Computed values

Task: estimate the harmonic transition-state theory on rev-vdW-DF2 result for the reaction Ni(acac)2* → Ni(acac)* + acac* on Ni/Si-terminated NiSi(111) precovered with 3.9 I per nm² (1.54 nm² cell, acac: acetylacetonate) (remark: this method missed its lab check on clean surfaces' barriers; no saddle, and the path may rise further; may be too fast, as any rise to the separated fragments isn't counted; DFT didn't follow the whole path).
Answer: log10 kf(200 °C) in s⁻¹ 9.7, log10 kf(300 °C) in s⁻¹ 10.3, log10 kf(400 °C) in s⁻¹ 10.7 and base-10 logarithm of the reaction probability per incident gas molecule at 300 °C, if not blocked by the layer 0.0

Task: estimate the harmonic transition-state theory on RPBE//rev-vdW-DF2 result for the reaction Ru(cymene)(chd)* → Ru(chd)* + cymene* on Ru(10-11) (chd: 1,3-cyclohexadiene, cymene: p-cymene) (remark: the program warned about an electronic state; the path may rise further; only an estimate, as no saddle converged; the reactant is unbound in this method, so this means little).
Answer: log10 kf(200 °C) in s⁻¹ 2.0, log10 kf(300 °C) in s⁻¹ 3.9 and log10 kf(400 °C) in s⁻¹ 5.2